Computed values

amorphous Ga2O3, Ga atom (neighbours O at 1.84, 1.84, 1.87 and 1.89 Å; nearest metal Ga at 3.11 Å; 2.43 Å from the defect) at interstitial H (charge 0; as unbonded H; nearest metals Ga at 2.4 Å, Ga at 2.4 Å, Ga at 2.5 Å, Ga at 2.7 Å and Ga at 3.0 Å) by LAK on r2SCAN geometries (remark: a learned potential made the glass; this form is never the stable one in HSE06) → s-channel spin population in the atom's projector augmented-wave sphere -0.003 electrons, spin-up minus spin-down p occupancy of the atom's PAW sphere -0.004 electrons, on-site d spin population (PAW sphere) 0.002 electrons
amorphous InZnO_x (In/Zn = 1/1), In atom (neighbours O at 2.04, 2.05, 2.06 and 2.20 Å; nearest metal In at 3.05 Å; 2.26 Å from the defect) at an O vacancy (charge +1; the missing O was bonded to 4 In; nearest metals In at 2.1 Å, In at 2.3 Å, In at 2.4 Å, In at 2.4 Å and Zn at 3.3 Å) by HSE06 on r2SCAN geometries (remark: a learned potential made the glass; it may ionize in a larger cell; this form is never the stable one in HSE06) → s-channel spin population in the atom's projector augmented-wave sphere 0.021 electrons, spin-up minus spin-down p occupancy of the atom's PAW sphere 0.015 electrons, on-site d spin population (PAW sphere) 0.006 electrons
amorphous GaZnO_x (Ga/Zn = 1/1), H atom (neighbours Ga at 1.70 Å (which has 3 O), Ga at 1.75 Å (2 O); nearest O at 2.72 and 2.80 Å) at an O vacancy holding one H (charge 0; as H on metal; the missing O was bonded to 2 Ga and 1 Zn; nearest metals Ga at 1.6 Å, Ga at 1.9 Å, Zn at 2.5 Å, Zn at 3.0 Å and Zn at 3.3 Å) by DFT-r2SCAN (remark: a learned potential made the glass; this form is never the stable one in HSE06) → s-channel spin population in the atom's projector augmented-wave sphere 0.030 electrons
amorphous InGaZnO4 (cooled at 270 K/ps), In atom (neighbours O at 2.04, 2.08, 2.09, 2.12 and 2.21 Å; nearest metal Zn at 2.92 Å; 3.35 Å from the defect) at interstitial H (charge 0; as H on metal; nearest metals Zn at 1.7 Å, Ga at 2.4 Å, Zn at 2.5 Å, Ga at 2.8 Å and In at 3.0 Å) by LAK on r2SCAN geometries (remark: a learned potential made the glass; the structure isn't a minimum in HSE06; this form is never the stable one in HSE06) → s-channel spin population in the atom's projector augmented-wave sphere -0.002 electrons, spin-up minus spin-down p occupancy of the atom's PAW sphere -0.002 electrons, on-site d spin population (PAW sphere) 0.001 electrons
amorphous In-Ga oxide (In:Ga = 1:2), In atom (neighbours O at 2.12, 2.13, 2.18, 2.21, 2.29 and 2.39 Å; nearest metal Ga at 3.25 Å; 4.34 Å from the defect) at interstitial H (charge 0; as H on metal; nearest metals Ga at 2.1 Å, Ga at 2.5 Å, In at 2.5 Å, Ga at 2.6 Å and Ga at 3.1 Å) by LAK on r2SCAN geometries (remark: a learned potential made the glass; this form is never the stable one in HSE06) → s-channel spin population in the atom's projector augmented-wave sphere 0.001 electrons, spin-up minus spin-down p occupancy of the atom's PAW sphere 0.002 electrons, on-site d spin population (PAW sphere) 0.001 electrons
amorphous In-Ga-Zn oxide (In:Ga:Zn = 1:3:6), O atom (neighbours Ga at 1.86 Å (which has 4 O), Ga at 1.93 Å (3 O), Zn at 1.93 Å (4 O); 2.73 Å from the defect) at an O vacancy (charge +1; the missing O was bonded to 2 Ga and 1 Zn; nearest metals Ga at 1.7 Å, Zn at 2.6 Å, Zn at 3.1 Å, Ga at 3.2 Å and Zn at 3.5 Å) by LAK on r2SCAN geometries (remark: a learned potential made the glass; this form is never the stable one in HSE06) → s-channel spin population in the atom's projector augmented-wave sphere 0.009 electrons, spin-up minus spin-down p occupancy of the atom's PAW sphere 0.042 electrons
amorphous In-Ga-Zn oxide (In:Ga:Zn = 4:2:3), In atom (neighbours O at 2.05, 2.11, 2.12, 2.19 and 2.28 Å; nearest metal In at 3.06 Å; 4.38 Å from the defect) at an O vacancy (charge +1; the missing O was bonded to 1 In and 2 Ga; nearest metals Ga at 1.8 Å, In at 1.9 Å, Ga at 2.9 Å, In at 3.0 Å and Zn at 3.3 Å) by LAK on r2SCAN geometries (remark: a learned potential made the glass; this form is never the stable one in HSE06) → s-channel spin population in the atom's projector augmented-wave sphere 0.003 electrons, spin-up minus spin-down p occupancy of the atom's PAW sphere 0.002 electrons, on-site d spin population (PAW sphere) 0.001 electrons
a-In–Ga–Zn–O with cation ratio In:Ga:Zn = 1:1:2, Zn atom (neighbours O at 1.92, 1.94, 2.11, 2.14 and 2.26 Å; nearest metal Zn at 2.77 Å; 3.85 Å from the defect) at interstitial H (charge 0; as H on metal; nearest metals Zn at 1.7 Å, Zn at 1.7 Å, Ga at 2.7 Å, Zn at 3.1 Å and In at 3.2 Å) by DFT-r2SCAN (remark: a learned potential made the glass; the structure isn't a minimum in HSE06; this form is never the stable one in HSE06) → s-channel spin population in the atom's projector augmented-wave sphere -0.002 electrons, spin-up minus spin-down p occupancy of the atom's PAW sphere 0.000 electrons, on-site d spin population (PAW sphere) 0.009 electrons
amorphous GaZnO_x (Ga/Zn = 5/1), O atom (neighbours Ga at 1.83 Å (which has 4 O), Ga at 1.88 Å (4 O), Ga at 1.94 Å (3 O); 2.7 Å from the defect) at an O vacancy (charge +1; the missing O was bonded to 3 Ga; nearest metals Ga at 1.8 Å, Ga at 1.9 Å, Ga at 2.9 Å, Zn at 3.7 Å and Ga at 3.7 Å) by DFT-r2SCAN (remark: a learned potential made the glass; this form is never the stable one in HSE06) → s-channel spin population in the atom's projector augmented-wave sphere 0.010 electrons, spin-up minus spin-down p occupancy of the atom's PAW sphere 0.043 electrons
a-In–Ga–Zn–O with cation ratio In:Ga:Zn = 1:2:1, In atom (neighbours O at 2.09, 2.14, 2.14 and 2.14 Å; nearest metal Ga at 3.13 Å; 1.73 Å from the defect) with the most spin in its sphere at an O vacancy holding one H (charge 0; as H on metal; the missing O was bonded to 1 In and 2 Ga; nearest metals In at 1.7 Å, Ga at 1.8 Å, In at 2.7 Å, Ga at 2.8 Å and Ga at 3.3 Å) by LAK on r2SCAN geometries (remark: a learned potential made the glass; it may ionize in a larger cell; this form is never the stable one in HSE06) → s-channel spin population in the atom's projector augmented-wave sphere 0.076 electrons, spin-up minus spin-down p occupancy of the atom's PAW sphere 0.058 electrons, on-site d spin population (PAW sphere) 0.007 electrons
amorphous InZnO_x (In/Zn = 1/5), Zn atom (neighbours O at 1.90, 1.91 and 1.96 Å; H at 1.71 Å; nearest metal Zn at 3.01 Å; 1.71 Å from the defect) at an O vacancy holding two H (charge +1; as two H on metals; the missing O was bonded to 4 Zn; nearest metals Zn at 1.8 Å, Zn at 1.9 Å, Zn at 2.3 Å, Zn at 2.4 Å and Zn at 3.1 Å) by DFT-r2SCAN (remark: a learned potential made the glass; the structure isn't a minimum in HSE06; this form is never the stable one in HSE06) → s-channel spin population in the atom's projector augmented-wave sphere -0.003 electrons, spin-up minus spin-down p occupancy of the atom's PAW sphere 0.021 electrons, on-site d spin population (PAW sphere) 0.046 electrons
amorphous In-Ga-Zn oxide (In:Ga:Zn = 1:4:1), O atom (neighbours Ga at 1.88 Å (which has 4 O), Ga at 2.00 Å (5 O), Ga at 2.14 Å (6 O); 2.95 Å from the defect) at an O vacancy (charge +1; the missing O was bonded to 1 In and 1 Ga; nearest metals Ga at 1.9 Å, In at 1.9 Å, Ga at 2.7 Å, Zn at 3.0 Å and Ga at 3.6 Å) by LAK on r2SCAN geometries (remark: a learned potential made the glass; this form is never the stable one in HSE06) → s-channel spin population in the atom's projector augmented-wave sphere 0.004 electrons, spin-up minus spin-down p occupancy of the atom's PAW sphere 0.045 electrons